* AlGa3Zn3 (space group P6_3/m): DFT (r2SCAN) average Bader charge of Zn -0.01 e, average Bader charge of Ga -0.22 e, average Bader charge of Al 0.67 e
* As3Ge2Si (space group C2/m): r²SCAN+rVV10 average Bader charge of Ge 0.32 e, average Bader charge of Si 0.72 e, average Bader charge of As -0.46 e
* AgCa2Pt3Zn4 (space group P-4m2): DFT (r2SCAN) average Bader charge of Ca 1.46 e, average Bader charge of Pt -1.27 e, average Bader charge of Ag -0.20 e, average Bader charge of Zn 0.28 e
* AuSe3TlZr (space group P2_1/m): r²SCAN+rVV10 average Bader charge of Tl 0.61 e, average Bader charge of Au -0.14 e, average Bader charge of Zr 2.01 e, average Bader charge of Se -0.83 e
* AgClHgSe (space group Pbam): r²SCAN+rVV10 average Bader charge of Ag 0.44 e, average Bader charge of Hg 0.54 e, average Bader charge of Se -0.33 e, average Bader charge of Cl -0.65 e
* FeGe2O4 (space group P4_122): r²SCAN+U average Bader charge of Fe 1.44 e, average Bader charge of Ge 1.92 e, average Bader charge of O -1.32 e
* GaLaMg (space group P-62m): DFT (r2SCAN) average Bader charge of La 1.24 e, average Bader charge of Mg 1.25 e, average Bader charge of Ga -2.49 e
* Ga2STe2 (space group Imm2): r²SCAN+rVV10 average Bader charge of Ga 0.87 e, average Bader charge of Te -0.44 e, average Bader charge of S -0.87 e
* AlNi6W (space group P4/mmm): DFT (r2SCAN) average Bader charge of W 0.84 e, average Bader charge of Ni -0.47 e, average Bader charge of Al 1.95 e
* Mg5PdSn (space group P4/mmm): DFT (r2SCAN) average Bader charge of Mg 1.42 e, average Bader charge of Pd -4.07 e, average Bader charge of Sn -3.03 e
* InLaOSr2 (space group P4/mmm): r²SCAN+rVV10 average Bader charge of Sr 1.27 e, average Bader charge of La 1.28 e, average Bader charge of In -2.30 e, average Bader charge of O -1.51 e
* Mg3Pd4Ga2 (space group P-3m1): DFT (r2SCAN) average Bader charge of Mg 1.57 e, average Bader charge of Pd -1.23 e, average Bader charge of Ga 0.11 e
* Hf3Ni2Zn3 (space group P-62m): DFT (r2SCAN) average Bader charge of Hf 1.51 e, average Bader charge of Ni -1.43 e, average Bader charge of Zn -0.56 e
* ordered CsI0.25Br0.75 (space group Cmmm): r²SCAN+rVV10 average Bader charge of Cs 0.83 e, average Bader charge of I -0.80 e, average Bader charge of Br -0.84 e
* Ba4CGaN5 (space group P2_1/c): DFT (r2SCAN) average Bader charge of Ba 1.41 e, average Bader charge of Ga 1.19 e, average Bader charge of C 1.60 e, average Bader charge of N -1.69 e
* Cl4CoCu2 (space group I-42m): r²SCAN+U average Bader charge of Cu 0.67 e, average Bader charge of Co 1.19 e, average Bader charge of Cl -0.63 e
* Pb2PoS (space group R-3m): r²SCAN+rVV10 average Bader charge of Pb 0.84 e, average Bader charge of Po -0.65 e, average Bader charge of S -1.03 e
* Cr3IrZr2 (space group Cmcm): DFT (r2SCAN) average Bader charge of Zr 1.35 e, average Bader charge of Cr -0.12 e, average Bader charge of Ir -2.34 e
* Co3OF5 (space group Cm): r²SCAN+U average Bader charge of Co 1.63 e, average Bader charge of O -1.04 e, average Bader charge of F -0.77 e
* Al3Ca2Pt4Sc (space group P-4m2): DFT (r2SCAN) average Bader charge of Ca 1.44 e, average Bader charge of Sc 1.56 e, average Bader charge of Pt -2.43 e, average Bader charge of Al 1.76 e
* Au6Ba2BiCu (space group C2/m): DFT (r2SCAN) average Bader charge of Ba 1.41 e, average Bader charge of Cu 0.24 e, average Bader charge of Au -0.51 e, average Bader charge of Bi 0.00 e
* ReRuV2 (space group P4/mmm): DFT (r2SCAN) average Bader charge of V 1.09 e, average Bader charge of Re -1.10 e, average Bader charge of Ru -1.08 e
* MnGeO (space group Pmn21): DFT (r2SCAN) average Bader charge of Mn 1.18 e, average Bader charge of Ge 0.13 e, average Bader charge of O -1.31 e
* Br6KLaSr (space group P-31c): r²SCAN+rVV10 average Bader charge of K 0.86 e, average Bader charge of Sr 1.59 e, average Bader charge of La 2.03 e, average Bader charge of Br -0.75 e